First-principles data

When a neutral O atom on P's site in pristine mixed-dimer-terminated InP(001)-2×4 (slab model with a 2.77 nm² lateral cell) is calculated with r2SCAN+rVV10 (remark: this method missed its lab check; includes a rearrangement of the surface), the E_seg (layer 7 → layer 1), negative if favorable is -0.55 eV.